Simulation summary

Calculations on a (130)-oriented surface of strontium tantalum nitride SrTa$_{2}$N$_{4}$ [No. 63] with r²SCAN yield a surface energy of 1.01 J m⁻².
With r²SCAN, we obtain for CaAg$_{2}$GeS$_{4}$ [No. 111] a B$_{0}$ of 53 GPa.